{"compound": "isolated Re atom on substrate-free 1H-MoS2 single layer with two side-by-side through-thickness S divacancies", "system": "at its deepest site", "method": "r²SCAN+rVV10", "distance from the sheet's mid-plane [Å]": 0.35, "Bader charge of Re [e]": 0.14, "Hirshfeld moment of Re [μB]": 0.31, "net spin moment [μB]": 1, "shortest Re-S distance [Å]": 2.31, "shortest Re-Mo distance [Å]": 2.45}
{"compound": "amorphous SiO2 with one added Cu atom", "system": "mean over cells' lowest sites", "method": "PBEsol on r²SCAN geometries", "remark": "not checked against measurements; a learned potential made the glass; inside a band", "transition level above valence band (+2/+1) [eV]": -0.13}
{"compound": "substitutional titanium (Ti_In) near the interface in an amorphous HfO2-on-In3GaZn2O8 stack, both layers amorphous", "system": "3.1 Å into the amorphous In3GaZn2O8 from interface 1", "method": "HSE", "remark": "one site in one model; shallow levels aren't counted", "stable charge across the gap of amorphous In3GaZn2O8 [e]": 1}
{"compound": "acetic acid adsorbed on bare Rh(111)", "system": "coverage 1.01 per nm², intact", "method": "r²SCAN+rVV10", "remark": "this method missed its lab check", "adsorption energy (negative if bound) [eV]": -1.01}
{"compound": "(101) surface of α-cristobalite SiO2 with a single-silanol density of 4.9 nm⁻²", "system": "O atom (in C3H9O3Si; bonded to C and O; accepting an H bond from O) of the adsorbed product of the step O-SiMe3* + O3 → O-SiMe2(CH2-OOOH)* (earlier: SiMe3(NMe2) binds at O-H and loses NMe2 as HNMe2), coverage 0.61 per nm²", "method": "r²SCAN ΔSCF on r²SCAN+rVV10 geometries", "remark": "its lab check passed, but had no case like this; the product may have lower forms", "core-level O 1s binding energy (from the vacuum level of the adsorbate-free surface, calibrated to one measured line) [eV]": 539.52, "core-level O 1s binding-energy shift (relative to the substrate's own line) [eV]": 1.55, "initial-state part of the O 1s shift (relative to the substrate's own line) [eV]": 1.92, "final-state (screening) part of the O 1s shift (relative to the substrate's own line) [eV]": -0.37}
{"compound": "EtCOOH adsorbed on bare Cu2O(111)", "system": "coverage 0.81 per nm², intact", "method": "r²SCAN+rVV10", "net Bader charge on the adsorbate [e]": 0.02, "vacuum level shift on adsorption [eV]": -0.65}
{"compound": "bare Mo(110)", "system": "Si atom (bonded to N and 3 C) of intact adsorbed SiMe3(NMe2), coverage 0.89 per nm²", "method": "r²SCAN on r²SCAN+rVV10 geometries", "remark": "at best metastable, as a reacted form is lower", "Bader charge of Si (ground state) [e]": 2.84}
{"compound": "zinc-blende GeSi", "space_group": "F-43m", "system": "Cu on Ge's site", "method": "HSE", "distance from the Cu atom to its nearest neighbour, Si (charge -1) [Å]": 2.24, "displacement of the Cu atom from the lattice site (charge -1) [Å]": 0.05, "distance from the Cu atom to its nearest neighbour, Si (charge -2) [Å]": 2.23, "displacement of the Cu atom from the lattice site (charge -2) [Å]": 0.02}
{"compound": "cubic Ge", "space_group": "Fd-3m", "system": "shear displacement of 1/2[1-10] across the (111) slip plane, in the shuffle set, with 2×10²⁰ free holes per cm³", "method": "r²SCAN", "slip vector length [Å]": 4.014}
{"compound": "wurtzite AlN with 4.17% Mg and 4.17% Ge on the cation sublattice", "system": "stress-free, one quasi-random Al44Mg2Ge2N48 cell", "method": "r²SCAN+rVV10", "longitudinal sound speed along c at open circuit [km/s]": 10.89}
{"compound": "the reaction BH2Cl* → BHCl* + H* on W(110)", "method": "optB88-vdW//rev-vdW-DF2", "remark": "not checked against measurements", "reaction energy (each species adsorbed separately) [eV]": -0.01}
{"compound": "diamond cubic Si", "system": "substitutional C atom next to a Co interstitial (C_Si–Co_i), charge 0, spin 1/2, about C2v symmetry, nucleus: Si with 4 Si at 2.35 to 2.36 Å, 4.56 Å from the atom with the most spin, mean of 4 alike", "method": "HSE", "remark": "the isotropic part lacks core polarization", "principal ²⁹Si hyperfine value (smallest in size) [MHz]": -9.87, "principal ²⁹Si hyperfine value (middle in size) [MHz]": -10.1, "principal ²⁹Si hyperfine value (largest in size) [MHz]": -13.7}
{"compound": "YAG (Al5Y3O12)", "system": "Mo interstitial (Mo_i)", "method": "r²SCAN with HSE06 band edges", "remark": "a lower state may be missing; a further charge may be stable", "lowest stable charge [e]": 0.00}
{"compound": "third transition state in the aqueous cleavage of the Si-O bond of Si(OH)3-OSiH3 (a cluster model of SiO2) by water (helped by NH4⁺)", "system": "3 further explicit waters, etchant at 1 mol/L, associative path; at this point: Si-O breaks", "method": "ωB97M-V/SMD//B3LYP-D4", "Si-O Wiberg bond order (bond to the leaving group)": 0.24, "intrinsic atomic orbital charge on the central Si [e]": 1.90, "intrinsic atomic orbital charge on the leaving O [e]": -0.86}
{"compound": "the gas-phase dissociative ionization e⁻ + InCl(PH3) → In(PH3) + Cl⁺ + 2 e⁻", "method": "B2GP-PLYP-D3(BJ)//ωB97X-D3(BJ)", "remark": "not checked against measurements", "thermochemical threshold energy at 0 K [eV]": 17.37}
{"compound": "the aqueous equilibrium [SnF5(H2O)]⁻ + F⁻ ⇌ [SnF6]²⁻ + H2O", "method": "r²SCAN-D4/SMD//B3LYP-D4 with 12 explicit outer waters", "remark": "the same calculation in ωB97M-V/SMD missed its lab check; the method's mean absolute error on like measurements is 1.9 log units", "log10 of the binding constant at 25 °C": -0.9}